Computed values

2H-WSe2 in P63/mmc, +4.5% biaxial strain in the (0001) plane, other dimensions held by rVV10 → theoretical E_g 0.54 eV [lab value: WSe2 (P63/mmc): band gap = 1.2 eV (n-type)]
Na2YAgI2Br4 in P1, No. 1 by PBEsol → total (electronic + ionic) dielectric constant 7.7
K2AgRhF6 in Fm-3m, No. 225 by PBEsol → total (electronic + ionic) dielectric constant 18.5
Rh5Pb in R32, No. 155 by PBEsol → theoretical E_g 0.00 eV
MgBe2Zn2Te5 in R3m, No. 160 by r2SCAN → volume per atom 27.2 Å3/atom
HfTh2O3I6 in Cm, No. 8 by LDA → ΔH_f -2.49 eV/atom
Ta4Au in Fmmm by PBEsol → Θ_D (elastic) 223.8 K
CaHN in Pnma, No. 62 by r2SCAN → ΔH_f -0.93 eV/atom
CaAuZn2Sn in I4mm, No. 107 by HSE06 (remark: without LO-TO splitting) → maximum zone-center phonon frequency (no LO-TO splitting) 169 1/cm
ordered In0.2Al0.8As0.4Sb0.6 in Cm, No. 8 by r2SCAN → lowest Γ-point phonon frequency excluding acoustic modes (imaginary reported as negative) 45.47 1/cm
GaPOTeSe2 in P1 by HSE06 → lowest Γ-point phonon frequency excluding acoustic modes (imaginary reported as negative) 40.56 1/cm
ordered Mo0.5W0.5S3 in P4cc, No. 103 by r²SCAN+D3(BJ) → volume per atom 23.8 Å3/atom
CsRb2Au3Bi2 in R-3m, No. 166 by HISS+SOC → theoretical smallest valence-to-conduction band gap at the same k-point 1.703 eV
ordered GaP0.75Sb0.25 in Amm2, No. 38 by PET-OMat-S+D3(BJ) (machine-learned potential) → lowest Γ-point phonon frequency excluding acoustic modes (imaginary reported as negative) 41.28 1/cm
Ta2TiCo9 in P-3m1, No. 164, biaxial ε_∥ = +1.5%, (0001) plane by PET-MAD-S 1.6 (machine-learned potential) (remark: without LO-TO splitting) → maximum zone-center phonon frequency (no LO-TO splitting) 275 1/cm
BeCd5Te6 in R3, No. 146 by r2SCAN → hole effective mass (harmonic mean over directions) 0.293 m₀